DFT results

Compound, Space group, Functional, Remark, ω_max(Γ) [cm-1]
Na3LiI4, P-43m, vdW-DF, without LO-TO splitting, 241